Calculated properties

At the r²SCAN level, Cu as a dilute alloying solute in VTaB$_3$ (Cmcm) shows a ΔH$_{sol}$(Cu) of 1.30 eV, an enthalpy of solution of Cu at saturation of 1.30 eV, a Cu-induced volume change per dopant atom of 0.3 Å³ and a ΔH$_{sol}$(saturation) − ΔH$_{sol}$(elemental reference) of 0.00 eV.

According to r²SCAN, Cu as a dilute alloying solute in Hf$_2$ScN$_2$ (Immm) has a ΔH$_{sol}$(Cu) of 2.13 eV, an enthalpy of solution of Cu at saturation of 2.66 eV, a Cu-induced volume change per dopant atom of 11.7 Å³ and a ΔH$_{sol}$(saturation) − ΔH$_{sol}$(elemental reference) of 0.54 eV.

At the r²SCAN level, Cu as a dilute alloying solute in AlTi$_3$C$_2$ MAX phase shows a ΔH$_{sol}$(Cu) of 0.75 eV, an enthalpy of solution of Cu at saturation of 0.97 eV, a Cu-induced volume change per dopant atom of -0.9 Å³ and a ΔH$_{sol}$(saturation) − ΔH$_{sol}$(elemental reference) of 0.22 eV.

At the r²SCAN level, Cu as a dilute alloying solute in Ti$_8$CN$_4$ (P$\bar{4}$m2) shows a ΔH$_{sol}$(Cu) of 1.81 eV, an enthalpy of solution of Cu at saturation of 1.83 eV, a Cu-induced volume change per dopant atom of 11.4 Å³ and a ΔH$_{sol}$(saturation) − ΔH$_{sol}$(elemental reference) of 0.02 eV.

According to r²SCAN, Cu as a dilute alloying solute in WTa$_3$ (Immm) has a ΔH$_{sol}$(Cu) of 0.80 eV, an enthalpy of solution of Cu at saturation of 0.80 eV, a Cu-induced volume change per dopant atom of -3.0 Å³ and a ΔH$_{sol}$(saturation) − ΔH$_{sol}$(elemental reference) of 0.00 eV.

At the r²SCAN level, Cu as a dilute alloying solute in MoTi$_4$C$_4$ (I4/m) shows a ΔH$_{sol}$(Cu) of 1.85 eV, an enthalpy of solution of Cu at saturation of 1.85 eV, a Cu-induced volume change per dopant atom of -0.8 Å³ and a ΔH$_{sol}$(saturation) − ΔH$_{sol}$(elemental reference) of 0.00 eV.

At the r²SCAN level, Cu as a dilute alloying solute in Ta$_3$B$_2$ (P4/mbm) shows a ΔH$_{sol}$(Cu) of 1.03 eV, an enthalpy of solution of Cu at saturation of 1.03 eV, a Cu-induced volume change per dopant atom of 7.6 Å³ and a ΔH$_{sol}$(saturation) − ΔH$_{sol}$(elemental reference) of 0.00 eV.

According to r²SCAN, Cu as a dilute alloying solute in Rh$_7$Ru$_5$ (Cmmm) has a ΔH$_{sol}$(Cu) of 0.25 eV, an enthalpy of solution of Cu at saturation of 0.25 eV, a Cu-induced volume change per dopant atom of -1.2 Å³ and a ΔH$_{sol}$(saturation) − ΔH$_{sol}$(elemental reference) of 0.00 eV.

At the r²SCAN level, Cu as a dilute alloying solute in MoTaN (P4/nmm) shows a ΔH$_{sol}$(Cu) of 1.09 eV, an enthalpy of solution of Cu at saturation of 1.09 eV, a Cu-induced volume change per dopant atom of 0.0 Å³ and a ΔH$_{sol}$(saturation) − ΔH$_{sol}$(elemental reference) of 0.00 eV.

At the r²SCAN level, Cu as a dilute alloying solute in Hf$_3$N (R$\bar{3}$c) shows a ΔH$_{sol}$(Cu) of 1.84 eV, an enthalpy of solution of Cu at saturation of 2.47 eV, a Cu-induced volume change per dopant atom of 14.3 Å³ and a ΔH$_{sol}$(saturation) − ΔH$_{sol}$(elemental reference) of 0.62 eV.

According to r²SCAN, Cu as a dilute alloying solute in CoTa$_2$Si$_2$ (C2/m) has a ΔH$_{sol}$(Cu) of -0.02 eV, an enthalpy of solution of Cu at saturation of 0.17 eV, a Cu-induced volume change per dopant atom of 1.5 Å³ and a ΔH$_{sol}$(saturation) − ΔH$_{sol}$(elemental reference) of 0.19 eV.

According to r²SCAN, a dilute Cu solute in Hf3GaC2 (P63/mmc) has a ΔH$_{sol}$(Cu) of 0.86 eV, an enthalpy of solution of Cu at saturation of 0.98 eV, a Cu-induced volume change per dopant atom of -1.3 Å³ and a ΔH$_{sol}$(saturation) − ΔH$_{sol}$(elemental reference) of 0.12 eV.